At the r2SCAN level, an O atom (bonded to 1 In, 1 Ga and 1 Zn; 3.25 Å from the defect) at an O vacancy (charge +2; the missing O was bonded to 1 Ga and 3 Zn; nearest metals Ga at 2.3 Å, Zn at 2.6 Å, Zn at 3.1 Å, Zn at 3.5 Å and Ga at 3.6 Å) in amorphous InGaZnO4 of low density (5.53 g/cm³) (remark: such values missed their lab check; a learned potential made the glass) shows a ¹⁷O quadrupolar coupling constant C_Q of 4.99 MHz and an asymmetry parameter η of the electric field gradient tensor of 0.63. According to LAK on r2SCAN geometries, an O atom (bonded to 1 In and 2 Ga; 2.89 Å from the defect) at interstitial H (charge -1; as H on metal; nearest metals In at 1.7 Å, In at 2.0 Å, Ga at 3.2 Å, Ga at 3.5 Å and In at 3.5 Å) in amorphous InGaO_x (In/Ga = 1/1) (remark: such values missed their lab check; a learned potential made the glass; usually not the lowest form at this charge; includes a lasting rearrangement of the glass) has a ¹⁷O quadrupolar coupling constant C_Q of 4.17 MHz. According to r2SCAN, an O atom (bonded to 2 In and 1 Ga; 2.96 Å from the defect) at an O vacancy (charge 0; the missing O was bonded to 1 In and 2 Ga; nearest metals In at 1.6 Å, Ga at 1.7 Å, Ga at 2.1 Å, Ga at 3.5 Å and Ga at 3.7 Å) in a-InGaZnO (In:Ga:Zn = 1:2:1) (remark: such values missed their lab check; a learned potential made the glass) has a ¹⁷O quadrupolar coupling constant C_Q of 5.07 MHz and an asymmetry parameter η of the electric field gradient tensor of 0.58. At the LAK on r2SCAN geometries level, an O atom (bonded to 2 In and 2 Zn; 2.58 Å from the defect) at interstitial H (charge -1; as H on metal; nearest metals Zn at 1.6 Å, In at 2.0 Å, Zn at 2.3 Å, Zn at 2.8 Å and In at 3.3 Å) in amorphous InZnO_x (In/Zn = 1/2) (remark: such values missed their lab check; a learned potential made the glass; usually not the lowest form at this charge) shows a ¹⁷O quadrupolar coupling constant C_Q of 2.27 MHz. According to LAK on r2SCAN geometries, an O atom (bonded to 1 In, 1 Ga and 1 Zn; 3.73 Å from the defect) at an O vacancy holding two H (charge +2; as one H on metal and a hydroxyl; the missing O was bonded to 1 Ga and 2 Zn; nearest metals Ga at 1.8 Å, Zn at 1.9 Å, Zn at 2.9 Å, Ga at 3.3 Å and Zn at 3.4 Å) in a-InGaZnO (In:Ga:Zn = 1:1:4) (remark: such values missed their lab check; a learned potential made the glass) has a ¹⁷O quadrupolar coupling constant C_Q of 4.69 MHz. According to r2SCAN, an O atom (bonded to 1 In and 2 Ga at 1.84 to 2.34 Å) in a-InGaZnO (In:Ga:Zn = 2:2:1) (defect-free, melt-quenched sample 1) (remark: such values missed their lab check; a learned potential made the glass) has a ¹⁷O quadrupolar coupling constant C_Q of 4.50 MHz and an asymmetry parameter η of the electric field gradient tensor of 0.68. According to r2SCAN with semicore states, an O atom (bonded to 4 In at 2.09 to 2.26 Å) in a-InGaZnO (In:Ga:Zn = 10:1:1) (defect-free, melt-quenched sample 2) (remark: such values missed their lab check; a learned potential made the glass) has a ¹⁷O quadrupolar coupling constant C_Q of 1.13 MHz. According to HSE06 on r2SCAN geometries, an O atom (bonded to 2 In and 1 Zn; 1.58 Å from the defect) at interstitial H (charge +1; as a hydroxyl; nearest metals In at 2.5 Å, In at 2.7 Å, In at 2.8 Å, Zn at 2.8 Å and In at 2.9 Å) in a-InGaZnO (In:Ga:Zn = 2:1:2) (remark: such values missed their lab check; a learned potential made the glass; includes a lasting rearrangement of the glass; the sign means little, as η is near 1) has a ¹⁷O quadrupolar coupling constant C_Q of 4.87 MHz. According to LAK on r2SCAN geometries, an O atom (bonded to 4 In; 3.54 Å from the defect) at an O vacancy holding one H (charge +1; as H on metal; the missing O was bonded to 4 In; nearest metals In at 1.8 Å, In at 2.6 Å, In at 2.6 Å, In at 3.6 Å and In at 3.6 Å) in amorphous In2O3 (remark: such values missed their lab check; a learned potential made the glass; includes a lasting rearrangement of the glass) has a ¹⁷O quadrupolar coupling constant C_Q of -1.80 MHz. At the HSE06 on r2SCAN geometries level, an O atom (bonded to 1 In, 1 Ga and 2 Zn; 2.36 Å from the defect) at an O vacancy (charge +2; the missing O was bonded to 3 In and 1 Zn; nearest metals In at 2.3 Å, In at 2.4 Å, In at 2.4 Å, Zn at 2.7 Å and Ga at 3.6 Å) in amorphous In-Ga-Zn oxide (In:Ga:Zn = 4:1:1) (remark: such values missed their lab check; a learned potential made the glass; includes a lasting rearrangement of the glass; the sign means little, as η is near 1) shows a ¹⁷O quadrupolar coupling constant C_Q of 3.64 MHz. According to r2SCAN, an O atom (bonded to 1 In, 1 Ga and 1 Zn; 3.89 Å from the defect) at an O vacancy (charge +2; the missing O was bonded to 2 In, 1 Ga and 1 Zn; nearest metals In at 2.1 Å, Ga at 2.2 Å, Zn at 2.5 Å, Zn at 3.6 Å and In at 3.6 Å) in a-InGaZnO (In:Ga:Zn = 1:3:2) (remark: such values missed their lab check; a learned potential made the glass) has a ¹⁷O quadrupolar coupling constant C_Q of 5.15 MHz and an asymmetry parameter η of the electric field gradient tensor of 0.41. According to r2SCAN, an O atom (bonded to 1 In, 1 Ga and 2 Zn; 2.91 Å from the defect) at interstitial H (charge +1; as a hydroxyl; nearest metals Zn at 2.2 Å, Ga at 2.4 Å, Zn at 2.4 Å, In at 2.6 Å and In at 2.8 Å) in amorphous In-Ga-Zn oxide (In:Ga:Zn = 2:1:1) (remark: such values missed their lab check; a learned potential made the glass; the sign means little, as η is near 1) has a ¹⁷O quadrupolar coupling constant C_Q of 2.72 MHz and an asymmetry parameter η of the electric field gradient tensor of 0.95.